We ran r2SCAN meta-GGA on ordered Ge0.75Si0.25 (Pm) and found that its theoretical widest band gap in the vicinity of the Fermi level is 0.544 eV and its theoretical HOMO-LUMO energy gap ΔE_HL is 0.544 eV.
When chlorine at the selenium position (Cl_Se) in FeTeSe (P2/m) (1/8 substitution) is calculated with HSEsol, the net spin magnetic moment per cell is 1 μB and the largest local magnetic moment (spin contribution) is 0.746 μB.
When the (100) surface of RbBa2TaO5 (Immm) (8.1 Å film) is calculated with DFT (PBEsol), the ionization energy is 3.53 eV.
We ran r2SCAN meta-GGA on Se substituting for Ga in zinc-blende GaP (F-43m) (12.5% Se) and found that its a-axis lattice constant is 5.510 Å, its mean distance between the dopant and its 4 nearest neighbours is 2.546 Å and its relative change in mean atomic volume is 3.255 %.